Interstitial Ni in monoclinic ZrO2 in P21/c (in the lowest form on its migration path) was studied in r²SCAN (remark: not checked against measurements), where its V_rel (q = 0) equals 5.3 Å³.

Within HSE06, an aluminum interstitial defect in 4H-SiC (in the energetically most favorable arrangement on its migration route) (remark: a rival form or path lies close; not checked against measurements) is found to have a V_rel (q = +1, E_F = VBM) of 14.0 Å³ and a relaxation volume (charge state +1, electron reservoir at the CBM) of 14.4 Å³.

Within r²SCAN, Mo_Al antisite paired with an Al interstitial in rhombohedral Al5Mo in R-3c, #167 (most stable configuration found) is found to have a defect relaxation volume (192-site supercell) of 25.2 Å³.

Cobalt substituting for scandium in L12 Al3Sc was studied in RPBE (remark: not checked against measurements), where its trace of the relaxation volume tensor equals -6.3 Å³, its site-projected magnetic moment at the solute, μ_solute equals 0.0 μB, its ΔM_tot (defective minus pristine cell) equals 0.0 μB, its min. slope of formation energy vs. (001) in-plane biaxial tensile strain across orientational variants of the defect equals 23 meV/%, its largest (most positive or least negative) strain derivative of the formation energy among defect orientations, (001) biaxial tension equals 106 meV/% and its dE_f/dε for uniaxial stress ∥ [100] (ε > 0 in tension, min. over orientations) equals -25 meV/%.

Within PBEsol, a bromine interstitial defect in c-Si (in the energetically most favorable arrangement on its migration route) (remark: a rival form or path lies close; the same calculation in r2SCAN missed its lab check) is found to have a V_rel (q = +1, E_F = VBM) of 22.1 Å³ and a relaxation volume (charge state +1, electron reservoir at the CBM) of 19.1 Å³.

Within r²SCAN, hafnium at a substitutional site in cubic Ta in Im-3m, #229 is found to have a defect relaxation volume (216-site supercell) of 3.6 Å³, a shortest defect–Ta distance of 2.92 angstrom and a Bader charge on the Hf point-defect atom of 0.93 e.

A hydrogen interstitial defect in quartz (SiO2) in P3221, #154 (in the energetically most favorable arrangement on its migration route) was studied in r²SCAN (remark: not checked against measurements), where its V_rel (q = +1, E_F = VBM) equals -0.9 Å³ and its relaxation volume (charge state +1, electron reservoir at the CBM) equals 14.0 Å³.

C trapped at a vacancy of Os in OsAl in Pm-3m (C next to 2 Al and 3 Os) was studied in r²SCAN (remark: rough, from a coarse k-mesh), where its trace of the relaxation volume tensor equals 6.6 Å³.

Li on Ga's site in wurtzite GaN in P63mc (in its lowest form at each charge) was studied in HSE06 (remark: not checked against measurements), where its V_rel (q = 0) equals 3.6 Å³, its slope of the defect formation energy versus biaxial strain in the (001) plane (tensile positive) for charge state 0 equals -88 meV/%, its rate of change of the formation energy with uniaxial-stress tensile strain along [100], q = 0, lowest value over orientations equals -53 meV/% and its rate of change of the formation energy with uniaxial-stress tensile strain along [100], q = 0, highest value over orientations equals -18 meV/%.

Within r²SCAN, Ni vacancy in Ni2Al3 in P-3m1 is found to have a defect relaxation volume (135-site supercell) of -1.8 Å³.

F at a vacancy trap on the Ta sublattice of hexagonal TaN in P-62m, #189 (energetically most favorable Ta site, F adjacent to 3 Ta and 6 N) was studied in r²SCAN (remark: rough, from a coarse k-mesh), where its trace of the relaxation volume tensor equals 1.7 Å³.

The palladium–vacancy pair in fcc Rh (in the energetically most favorable arrangement on its migration route) was studied in RPBE (remark: a rival form or path lies close; the same calculation in PBEsol missed its lab check), where its trace of the relaxation volume tensor equals -3.5 Å³.

Tin substituting for silicon in beta-Si3N4 in P63/m, #176 (lowest-energy configuration for each charge state) was studied in HSE06 (remark: not checked against measurements), where its V_rel (q = 0) equals 11.5 Å³, its slope of the defect formation energy versus biaxial strain in the (001) plane (tensile positive) for charge state 0 equals -272 meV/%, its rate of change of the formation energy with uniaxial-stress tensile strain along [100], q = 0, lowest value over orientations equals -99 meV/% and its rate of change of the formation energy with uniaxial-stress tensile strain along [100], q = 0, highest value over orientations equals -60 meV/%.

A silicon monovacancy in B31 NiSi was studied in r²SCAN (remark: not checked against measurements), where its trace of the relaxation volume tensor equals -4.2 Å³, its dE_f/dε for biaxial strain in the (001) plane, tension positive equals 151 meV/% and its dE_f/dε (uniaxial stress ∥ [100], tensile ε > 0) equals -1 meV/%.

Selenium replacing gold at the intrinsic stacking fault on the (111) plane in cubic Au in Fm-3m, #225 was studied in r²SCAN (VASP), where its defect relaxation volume away from the fault, in the bulk-like region equals 3.9 Å³.

Within RPBE, the tantalum–vacancy pair in hcp Co (in the energetically most favorable arrangement on its migration route) (remark: a rival form or path lies close; this method missed its lab check) is found to have a trace of the relaxation volume tensor of 2.2 Å³.

Within r²SCAN, antisite aluminum on the niobium sublattice in cubic Nb3Al in Pm-3n, #223 (remark: the lattice has imaginary phonons in one or more functionals) is found to have a defect relaxation volume (216-site supercell) of -1.5 Å³, a shortest defect–Nb distance of 2.67 angstrom and a Bader charge on the Al point-defect atom of 0.16 e.

Scandium at a substitutional site in cubic diamond (C) (lowest-energy configuration for each charge state) was studied in r²SCAN, where its V_rel (q = 0) equals 13.2 Å³, its min. slope of formation energy vs. (001) biaxial tensile strain across orientational variants of the defect, charge 0 equals -702 meV/%, its maximum dE_f/dε over defect orientations for biaxial tensile strain in the (001) plane, charge state 0 equals -642 meV/%, its rate of change of the formation energy with uniaxial-stress tensile strain along [110], q = 0, lowest value over orientations equals -480 meV/% and its rate of change of the formation energy with uniaxial-stress tensile strain along [110], q = 0, highest value over orientations equals -213 meV/%.

A fluorine interstitial defect in monoclinic InGaZnO4 in P2/m, #10 (cation-ordered cell, minimum-energy defect configuration for every charge state) was studied in HSE06 (remark: the same atoms are lower as another defect; not checked against measurements), where its V_rel (q = +1, E_F = VBM) equals 13.2 Å³ and its relaxation volume (charge state +1, electron reservoir at the CBM) equals 16.9 Å³.

A hydrogen interstitial defect paired with boron substituting for germanium in zinc-blende SiGe in F-43m, #216 (chemically ordered alloy, most stable configuration at every charge state) was studied in DD-r²SCAN (remark: the pair may not be bound; not checked against measurements), where its V_rel (q = -2, E_F = VBM) equals -19.0 Å³, its relaxation volume (charge state -2, electron reservoir at the CBM) equals -13.7 Å³, its minimum dE_f/dε over defect orientations for biaxial tensile strain in the (001) plane, q = -2, E_F at the VBM equals 122 meV/%, its maximum dE_f/dε over defect orientations for biaxial tensile strain in the (001) plane, q = -2, E_F at the VBM equals 139 meV/%, its lowest slope of formation energy vs. tensile strain among defect orientations, uniaxial stress along [110], charge -2, Fermi level at the valence band maximum equals 58 meV/% and its max ∂E_form/∂ε for [110] uniaxial stress, tension positive, maximum taken over orientations, charge state q = -2, ε_F = VBM equals 69 meV/%.

Titanium at a substitutional site in hexagonal Ru in P63/mmc, #194 was studied in r²SCAN, where its defect relaxation volume (216-site supercell) equals 2.0 Å³, its shortest defect–Ru distance equals 2.66 angstrom and its Bader charge on the Ti point-defect atom equals 1.45 e.

Within HSE06, a magnesium divacancy in cubic MgO in Fm-3m, #225 (lowest-energy configuration for each charge state) (remark: the pair may not be bound; an unsure charge correction; not checked against measurements) is found to have a V_rel (q = -3, E_F = VBM) of 11.0 Å³ and a relaxation volume (charge state -3, electron reservoir at the CBM) of -20.0 Å³.

Within HSE06, a vacancy of O next to a vacancy of O in HfZrO4 in Pc (an ordered alloy, in its lowest form at each charge) (remark: not checked against measurements) is found to have a V_rel (q = 0) of -3.9 Å³, a slope of the defect formation energy versus biaxial strain in the (001) plane (tensile positive) for charge state 0 of 19 meV/% and a strain derivative of the defect formation energy under uniaxial tension along [100], charge state 0 of 14 meV/%.

In on Sn's site next to a vacancy of O in rutile SnO2 in P42/mnm (in its lowest form at each charge) was studied in DD-r²SCAN (remark: not checked against measurements), where its V_rel (q = +1, E_F = VBM) equals 3.9 Å³, its relaxation volume (charge state +1, electron reservoir at the CBM) equals 12.5 Å³, its linear strain dependence of the formation energy under in-plane biaxial tension on (001), defect charge +1, Fermi level pinned at the valence band edge equals -33 meV/% and its dE^f/dε under [100] uniaxial tension, charge state +1, E_F = E_V equals -7 meV/%.

An arsenic monovacancy paired with copper substituting for gallium in zinc-blende GaAs in F-43m, #216 (lowest-energy configuration for each charge state) was studied in r²SCAN, where its V_rel (q = +1, E_F = VBM) equals 13.0 Å³, its relaxation volume (charge state +1, electron reservoir at the CBM) equals 30.7 Å³, its linear strain dependence of the formation energy under in-plane biaxial tension on (001), defect charge +1, Fermi level pinned at the valence band edge equals -67 meV/%, its lowest slope of formation energy vs. tensile strain among defect orientations, uniaxial stress along [110], charge +1, Fermi level at the valence band maximum equals -50 meV/% and its max ∂E_form/∂ε for [110] uniaxial stress, tension positive, maximum taken over orientations, charge state q = +1, ε_F = VBM equals -16 meV/%.

Within DD-r²SCAN, potassium substituting for zinc in zincite (ZnO) (lowest-energy configuration for each charge state) (remark: not checked against measurements) is found to have a V_rel (q = -1, E_F = VBM) of 11.7 Å³, a relaxation volume (charge state -1, electron reservoir at the CBM) of 9.2 Å³, a linear strain dependence of the formation energy under in-plane biaxial tension on (001), defect charge -1, Fermi level pinned at the valence band edge of -119 meV/% and a dE^f/dε under [100] uniaxial tension, charge state -1, E_F = E_V of -33 meV/%.

A germanium interstitial defect in bixbyite In2O3 (in the energetically most favorable arrangement on its migration route) was studied in r²SCAN (remark: depends on the cell's size; a rival form or path lies close; not checked against measurements), where its V_rel (q = +4, E_F = VBM) equals 28.9 Å³ and its relaxation volume (charge state +4, electron reservoir at the CBM) equals 50.6 Å³.

Within DD-r²SCAN, nickel substituting for lanthanum in hexagonal La2O3 (lowest-energy configuration for each charge state) (remark: not checked against measurements) is found to have a V_rel (q = -1, E_F = VBM) of -2.9 Å³ and a relaxation volume (charge state -1, electron reservoir at the CBM) of -3.4 Å³.

Platinum substituting for aluminum in B2 NiAl was studied in r²SCAN (remark: not checked against measurements), where its trace of the relaxation volume tensor equals 2.7 Å³, its dE_f/dε for biaxial strain in the (001) plane, tension positive equals -22 meV/% and its dE_f/dε (uniaxial stress ∥ [100], tensile ε > 0) equals -7 meV/%.

A hydrogen interstitial defect paired with carbon substituting for arsenic in zinc-blende AlAs (lowest-energy configuration for each charge state) was studied in HSE06 (remark: not checked against measurements), where its V_rel (q = -2, E_F = VBM) equals -25.4 Å³, its relaxation volume (charge state -2, electron reservoir at the CBM) equals -18.7 Å³, its minimum dE_f/dε over defect orientations for biaxial tensile strain in the (001) plane, q = -2, E_F at the VBM equals 112 meV/%, its maximum dE_f/dε over defect orientations for biaxial tensile strain in the (001) plane, q = -2, E_F at the VBM equals 133 meV/%, its lowest slope of formation energy vs. tensile strain among defect orientations, uniaxial stress along [110], charge -2, Fermi level at the valence band maximum equals 51 meV/% and its max ∂E_form/∂ε for [110] uniaxial stress, tension positive, maximum taken over orientations, charge state q = -2, ε_F = VBM equals 65 meV/%.

Nickel substituting for germanium in rutile GeO2 (lowest-energy configuration for each charge state) was studied in HSE06 (remark: not checked against measurements), where its V_rel (q = -2, E_F = VBM) equals 6.6 Å³ and its relaxation volume (charge state -2, electron reservoir at the CBM) equals -10.3 Å³.

Within r²SCAN, molybdenum at a substitutional site in cubic Cu in Fm-3m, #225 (remark: its electronic state is unsure) is found to have a defect relaxation volume (216-site supercell) of 5.8 Å³, a shortest defect–Cu distance of 2.57 angstrom and a Bader charge on the Mo point-defect atom of 0.55 e.